First-principles data

Calculations on the baddeleyite-structured ZrO2 (001)/Tl (0001) interface with r²SCAN+rVV10 (remark: this method failed a lab check: a work of adhesion's change between two substrates) yield a W_sep of 0.49 J/m², a Wad (capped at 2γ_metal) of 0.49 J/m² and a contact angle θ of 88 degrees.
Calculations on tetragonal SnO2 (101) on top of monoclinic Bi2O3 (010) with r²SCAN+rVV10 with HSE06 band edges yield a valence band offset (SnO2 relative to Bi2O3) of -1.65 eV.
With r²SCAN, we obtain for SiGe (110) with a Sc3RuC4 overlayer an energy per unit interface area of 0.13 J/m².
Calculations on P4/mmm TiAl(110) on Pnma La2TiO5(010) with r²SCAN+rVV10 with HSE06 band edges (remark: this method failed a lab check: a barrier's change between two metals on one substrate) yield a barrier height ΦBn of 0.77 eV and a barrier height ΦBp of 4.32 eV.
Calculations on the interface of KTaO3 with NaSbO3, coherently strained to (001)-oriented Ba0.5Pb0.5Ti0.25Ge0.75O3 with a dielectric-dependent hybrid + SOC yield a valence band offset (KTaO3 relative to NaSbO3) of 0.534 eV, a calculated Eg(KTaO3) of 3.858 eV and a calculated Eg(NaSbO3) of 3.362 eV.
With HSE06 + SOC, we obtain for the interface of CdS0.625Te0.375 with Al0.375Ga0.625Sb, coherently strained to (110)-oriented GaSb a valence band offset (CdS0.625Te0.375 relative to Al0.375Ga0.625Sb) of -1.128 eV, a calculated Eg(CdS0.625Te0.375) of 1.285 eV and a calculated Eg(Al0.375Ga0.625Sb) of 1.047 eV.
Calculations on C49-TiSi2(131)/Si(111):Pd_Ti, interface site (1.3·10¹⁴ at./cm²) with HSE06 (remark: another sort of site lies lower; a nearly equal site gives another shift; an idealized interface; the same calculation in r2SCAN failed its lab check) yield an n-type Schottky barrier height of 0.71 eV and a Schottky barrier height to p-type material, φBp of 0.44 eV.
Calculations on face-centered cubic Pt (111) on top of orthorhombic SrCaSi (001) with r²SCAN+rVV10 yield a shortest nearest-neighbour distance across the interface of 2.34 Å and a potential step due to the interface dipole of 3.39 eV.
With dielectric-dependent PBE0, we obtain for amorphous Be0.9Ti0.1O1.1 on monolayer WSe2 (remark: a learned potential made the glass; this method failed its lab check) a calculated band gap of the dielectric of 6.677 eV.
Calculations on orthorhombic CrB (111) on top of orthorhombic Ti3B4 (001) with r²SCAN+rVV10 yield a W_sep of 4.08 J/m², a shortest nearest-neighbour distance across the interface of 2.08 Å and a ΔΦ (CrB relative to Ti3B4) of 1.32 eV.
Calculations on cubic ZrRu (110) on top of cubic RuSi (110) with r²SCAN+rVV10 yield a shortest nearest-neighbour distance across the interface of 2.27 Å and a potential step due to the interface dipole of -1.01 eV.
Calculations on AlN (0001) with a Ni2In overlayer with r²SCAN with HSE06 band edges (remark: this method failed its lab check) yield a barrier height ΦBn of 2.54 eV and a barrier height ΦBp of 3.07 eV.